First-principles data

RPBE//r²SCAN+rVV10 run on amorphous SiO2 with 4.1 OH per nm², etch step (*O)2SiF2 + ClF3(g) → (*O)SiF3 + *OClF2 (ClF3 breaking the Si-O back bond; once the site has reacted with 1 HF), at the Si that starts bonded to F at 1.57, F at 1.58, O at 1.60 and O at 1.61 Å, whose 1.61 Å bond breaks, 1.45 nm² cell (remark: not checked against measurements; one patch of a glass that a learned potential made; one site of one small amorphous model; the surface is metastable, as it has a lower form) finished: adsorption energy E_ads before reaction (negative = exothermic) = 0.27 eV, relative energy of the product (separated reactants = 0) = -0.18 eV, E(product) − E(separated reactants) at the best site found = -0.19 eV